Calculated properties

PET-OMAD-S (machine-learned potential) predicts that D03 Mg3Y has a polycrystalline longitudinal sound velocity of 4.983 km s⁻¹, a transverse elastic wave velocity in the polycrystal of 2.877 km s⁻¹ and a Debye temperature (elastic) of 330.6 K. HSEsol+SOC predicts that orthorhombic Ge1 Pt1 Si1 Ti1 (space group Pmn2_1) has a computed electronic band gap of 0.00 eV. rev-vdW-DF2 predicts that Si2CGe (space group Pmn21) (+1.2% uniaxial strain along [010]) has a mean density of states in a window of roughly ±0.2 eV centred on EF of 0.168 states/eV per atom. PET-OMAD-S (machine-learned potential) gives tetragonal Au1 Li5 O2 Te1 (space group P4/mmm) a wavenumber of the lowest-lying optical phonon at the Brillouin zone centre (negative if imaginary) of 60.74 cm⁻¹. r2SCAN predicts that Sr3CaBr8 (space group I4/mmm) (+3% uniaxial strain along [001], other dimensions held) has a wavenumber of the lowest-lying optical phonon at the Brillouin zone centre (negative if imaginary) of -32.25 cm⁻¹. PET-OMat-S (machine-learned potential) gives BaGa2Te4 (space group Cccm) a wavenumber of the lowest-lying optical phonon at the Brillouin zone centre (negative if imaginary) of 27.89 cm⁻¹. vdW-DF3-opt2 predicts that cubic Al1 Ga1 Pd1 (space group F-43m) has a mean density of states in a window of roughly ±0.2 eV centred on EF of 0.378 states/eV per atom and an avg. Fermi velocity vF of 10.84 10⁵ m/s. PBEsol predicts that orthorhombic Cd1 Mg1 S1 Se1 (space group Pmm2) (-2.25% biaxial strain in the (001) plane) has an energy relative to the unstrained structure of 9.586 meV per atom and a ⟨σ∥⟩ (tension positive) of -3.362 GPa.